When CdInSbSe (space group R3m, #160) is calculated with r²SCAN+rVV10, the rms displacement along one axis at 298 K (Cd) is 0.149 Å, the rms displacement along one axis at 298 K (In) is 0.141 Å, the rms displacement along one axis at 298 K (Sb) is 0.133 Å and the rms displacement along one axis at 298 K (Se) is 0.128 Å. When hexagonal mercuric oxide is calculated with r²SCAN+rVV10, the rms displacement along one axis at 298 K (Hg) is 0.127 Å and the rms displacement along one axis at 298 K (O) is 0.144 Å. We ran r²SCAN+rVV10 on tellurium trioxide (TeO3) (space group C2/m, #12) and found that its rms displacement along one axis at 298 K (Te) is 0.078 Å and its rms displacement along one axis at 298 K (O) is 0.094 Å. We ran r²SCAN+rVV10 on GaScSe5Sr2 (space group Cmc21, #36) and found that its rms displacement along one axis at 298 K (Sr) is 0.108 Å, its rms displacement along one axis at 298 K (Sc) is 0.096 Å, its rms displacement along one axis at 298 K (Ga) is 0.100 Å and its rms displacement along one axis at 298 K (Se) is 0.097 Å. When AgF6Ge (space group P-1, #2) is calculated with DFT (r2SCAN), the rms displacement along one axis at 298 K (Ag) is 0.112 Å, the rms displacement along one axis at 298 K (Ge) is 0.102 Å and the rms displacement along one axis at 298 K (F) is 0.138 Å. We ran r²SCAN+U on BaCoO6Os (space group P312, #149) and found that its rms displacement along one axis at 298 K (Ba) is 0.100 Å, its rms displacement along one axis at 298 K (Co) is 0.075 Å, its rms displacement along one axis at 298 K (Os) is 0.072 Å and its rms displacement along one axis at 298 K (O) is 0.098 Å. We ran r²SCAN+rVV10 on cinnabar (mercury sulfide) and found that its rms displacement along one axis at 298 K (Hg) is 0.138 Å and its rms displacement along one axis at 298 K (S) is 0.125 Å. We ran DFT (r2SCAN) on C3Cs2O9Sr2 (space group I213, #199) and found that its rms displacement along one axis at 298 K (Cs) is 0.132 Å, its rms displacement along one axis at 298 K (Sr) is 0.118 Å, its rms displacement along one axis at 298 K (C) is 0.117 Å and its rms displacement along one axis at 298 K (O) is 0.169 Å. We ran r²SCAN+rVV10 on Pb15TiO17 (space group Pmm2) and found that its rms displacement along one axis at 298 K (Pb) is 0.105 Å, its rms displacement along one axis at 298 K (Ti) is 0.086 Å and its rms displacement along one axis at 298 K (O) is 0.113 Å. We ran r²SCAN+U on BaMo3(BO3)4 (space group C2) and found that its rms displacement along one axis at 298 K (Ba) is 0.085 Å, its rms displacement along one axis at 298 K (Mo) is 0.062 Å, its rms displacement along one axis at 298 K (B) is 0.074 Å and its rms displacement along one axis at 298 K (O) is 0.091 Å. When NiP2S6 (space group C2, #5) is calculated with r²SCAN+rVV10, the rms displacement along one axis at 298 K (Ni) is 0.090 Å, the rms displacement along one axis at 298 K (P) is 0.095 Å and the rms displacement along one axis at 298 K (S) is 0.110 Å. We ran DFT (r2SCAN) on Ho(CH3ON)2(HCO2)3 (space group C2, #5) and found that its rms displacement along one axis at 298 K (N) is 0.171 Å, its rms displacement along one axis at 298 K (H) is 0.250 Å, its rms displacement along one axis at 298 K (Ho) is 0.092 Å, its rms displacement along one axis at 298 K (C) is 0.139 Å and its rms displacement along one axis at 298 K (O) is 0.142 Å.